{"formula": "tetragonal ordered Cs₀.₅Na₀.₅ZnAs₀.₅P₀.₅", "sg": "P4mm", "case": "1 + 1 superlattice", "xc": "DFT (PBEsol)", "hole mass (harmonic mean over directions) [m_e]": 0.387}